{"compound": "rhombohedral Cd3MgS2Se2", "space_group": "R3m, rhombohedral", "method": "hybrid DFT (HSE06)", "calculated band-gap energy [eV]": 1.82}